{"compound": "IrSeBr", "space_group": "Pmmn", "system": "at p = 3 GPa", "method": "r²SCAN+D3(BJ)", "volume per atom [Å³ per atom]": 21.6}